{"compound": "ZnGeF₄", "space_group": "C2/c, monoclinic", "method": "hybrid DFT (HSE06)", "calculated 1L band gap [eV]": 5.12}
{"compound": "TaS₂Br", "space_group": "Cmcm, orthorhombic", "method": "hybrid DFT (HSE06)", "calculated 1L band gap [eV]": 1.58}